| Crystal | Case | Functional | Remark | Intensity-weighted mean harmonic frequency [1/cm] |
|---|---|---|---|---|
| α-cristobalite SiO2(101) with 4.9 single silanols per nm² | band of the Si-O stretch of OH bonded to Si (mixed with the motion of the slab's own bonds; 4 modes per cell) at the reacting site before the step Mg-O-H* + HfCl4 → Mg-O-HfCl3* + HCl (earlier: MgCp2 binds at O-H and loses Cp as CpH, then H2O replaces the grafted group's Cp with OH, releasing CpH), 1.6 nm² cell | GGA-PBEsol | such values missed their lab check in r2SCAN+rVV10; other bonds also changed, which the equation doesn't show | 884 |